Crystal, System, Method, Remark, Result
substitutional Al at a Si site of the coincidence interface joining Si-terminated CoSi₂(111) to body-centred cubic Ta(110), "solute on the most compressed Si site, 1 solute per 1.22 nm², 5:8 surface-cell match, 24.7° rotation, Ta strained 0.5% and -1.5%", r²SCAN, "not checked against measurements; an idealized interface, with no sites tried inside the Ta", segregation energy relative to a substitutional site in bulk CoSi₂ (negative = favorable segregation) -0.04 eV
Ru-for-Si substitution at the Si-terminated CoSi₂(111)/N-terminated TaN(0001) (WC-type) CSL interface, "one solute per 0.86 nm² of interface, lattice-matched at 7:12 surface cells with a 10.9° twist, mismatch strain of -2.2% and -2.2% taken up by TaN", RPBE, "not checked against measurements; an idealized interface, with no sites tried inside the TaN; a lower structure may exist; the clean interface may be only metastable", energy change on moving the solute from a substitutional site in bulk CoSi₂ to the most stable segregation site -0.72 eV